Computed values

With TPSS, we obtain for ZrNbRe2 in P4/mmm a N(E) within ~0.2 eV of EF of 0.598 states/eV per atom and a mean Fermi velocity ⟨vF⟩ of 5.391 10⁵ m/s.
In the lab, MgSiP2 (chalcopyrite, I-42d) shows a band gap of 2.03 eV (298 K, pseudodirect, E perpendicular to c, photoconductivity). With HSE06, we obtain for MgSiP2 in Cm a theoretical E_gap of 0.96 eV.
Calculations on rhombohedral NaSbSe2 in R-3m, No. 166 ((11-20) biaxial strain, ε = +0.75%) with Hartree-Fock (remark: without LO-TO splitting) yield a highest phonon wavenumber at q = 0 (without LO–TO splitting) of 204 cm-1.
Calculations on CsGaTe2 in P42/m with PBEsol yield a vL (polycrystal) of 1.707 km s⁻¹, an aggregate shear-wave velocity VS of 0.909 km s⁻¹ and a Debye characteristic temperature from elastic data of 81.13 K.
Calculations on Au4Al3 in I4/mmm (+1.8% shear strain between [110] and [001]) with TASK yield a theoretical E_gap of 0.00 eV.
Calculations on tetragonal Sr4SbTe2Cl in I4/mmm, No. 139 ((100) biaxial strain, ε = +1.2%) with PBEsol (remark: without LO-TO splitting) yield a highest phonon wavenumber at q = 0 (without LO–TO splitting) of 143 cm-1.
Calculations on Sc2PdSi2 in P4/mbm with PBEsol yield a volume per atom of 16.5 Å^3/atom.
Calculations on orthorhombic Rh2InSn3 in Fmm2, No. 42 with WC yield a N(E) within ~0.2 eV of EF of 0.466 states/eV per atom.
Calculations on tetragonal Co2HfGa in P4/mmm, No. 123 ((001) biaxial strain, ε = -3%) with PBEsol yield a lowest optical-branch frequency at the BZ center (negative for an imaginary mode) of 110.5 cm-1.
Calculations on monoclinic Sb4Se4TeS in P2/m, No. 10 ((001) biaxial strain, ε = -1.5%) with MACE-MPA-0+D3(BJ) (machine-learned potential) yield a lowest optical-branch frequency at the BZ center (negative for an imaginary mode) of 42.32 cm-1.
Calculations on MgB2GeO6 in R-3 with HSE06 yield a theoretical E_gap of 6.57 eV.
Calculations on orthorhombic CsRbLi2I4 in Imm2, No. 44 with r2SCAN yield a theoretical minimum direct band gap of 4.355 eV.
Calculations on hexagonal HgO in P6_3mc, No. 186 (fixed CdO cell) with LDA yield a N(E) within ~0.2 eV of EF of 0.090 states/eV per atom.
Calculations on trigonal Li3YAs2 in P-3m1, No. 164 with vdW-DF2 yield a ΔHf of -1.03 eV atom⁻¹.
With PBEsol, we obtain for Y5Ag in P4/mmm a N(E) within ~0.2 eV of EF of 1.441 states/eV per atom, a modulus of rigidity (Hill average) of 25.31 GPa, a VRH Young's modulus of 64.49 GPa, an elastic tensor component C11 of 82.14 GPa, an elastic tensor component C12 of 23.72 GPa and an elastic tensor component C13 of 37.64 GPa.
With PBEsol, we obtain for orthorhombic BaSrCuAs2 in Cmc2_1, No. 36 (remark: without LO-TO splitting) a highest phonon wavenumber at q = 0 (without LO–TO splitting) of 201 cm-1.